Calculated properties

1. gas-phase dissociative electron attachment e⁻ + Ga(allyl) → Ga⁻ + allyl: ωB97M-V//ωB97X-D3(BJ) (remark: not checked against measurements; an atom's spin-orbit lowering may be too small) thermochemical threshold energy at 0 K 2.07 eV
2. gas-phase electron–HfS2 collision process yielding the HfS⁺ fragment ion, a neutral S atom and 2 free electrons: ωB97M-V//ωB97X-D3(BJ) (remark: not checked against measurements) thermochemical threshold energy at 0 K 12.17 eV